Compound & Space group & Method & Remark & Bulk modulus K [GPa] & experimental value \\
\hline
rhombohedral manganese bismuth telluride (Bi$_{2}$MnTe$_{4}$) & R$\bar{3}$m & r2SCAN+D3, Reuss's bound, as under hydrostatic pressure & D3 may have made this false & 30 & - \\
iron pyrite (FeS$_{2}$) & - & PBEsol, Reuss's bound at 300 K, on the crystal relaxed again in that & - & 176 & bulk modulus = 147 GPa (pyrite, single crystal, 298 K, derived from single-crystal elastic constants) \\
gamma-CuBr & F-43m & PBE & - & 43 & bulk modulus = 38.7 GPa \\
chalcopyrite copper gallium telluride & - & B3LYP & - & 44 & bulk modulus = 44 GPa (chalcopyrite) \\